{"compound": "Al₇Mg₅O₁₆", "space_group": "P2/m", "method": "r2SCAN", "remark": "the magnetic order is undecided", "magnetic moment per atom [μB per atom]": 0.04}
{"compound": "In₃Li₂NaSe₃S₃", "space_group": "Cm", "method": "r2SCAN+rVV10", "magnetic moment per atom [μB per atom]": 0.00}
{"compound": "BiCuTe2", "space_group": "Pnma", "method": "HSE06+D3", "magnetic moment per atom [μB per atom]": 0.00}
{"compound": "SnGa₂Se₃", "space_group": "P3m1", "method": "r2SCAN+rVV10", "magnetic moment per atom [μB per atom]": 0.00}
{"compound": "Ti₄MgB₄N₃", "space_group": "P-3m1", "method": "r2SCAN", "magnetic moment per atom [μB per atom]": 0.00}
{"compound": "ScCuPbTe₃", "space_group": "Cmcm", "method": "r2SCAN+rVV10", "magnetic moment per atom [μB per atom]": 0.00}
{"compound": "Cs2GeCl3F", "space_group": "Pnma", "method": "r2SCAN", "magnetic moment per atom [μB per atom]": 0.00}
{"compound": "FeCo5Ga4", "space_group": "P4/mmm", "method": "r2SCAN", "magnetic moment per atom [μB per atom]": 0.50}
{"compound": "Sn₃Ca₄S₅", "space_group": "I4/mmm", "method": "r2SCAN+rVV10", "magnetic moment per atom [μB per atom]": 0.00}
{"compound": "Ba6Ru2NH12F", "space_group": "P4/mnc", "method": "r2SCAN", "magnetic moment per atom [μB per atom]": 0.00}
{"compound": "BiScS3", "space_group": "P21/m", "method": "r2SCAN", "magnetic moment per atom [μB per atom]": 0.00}
{"compound": "HgInAlSe4", "space_group": "I-4", "method": "HSE06+D3", "magnetic moment per atom [μB per atom]": 0.00}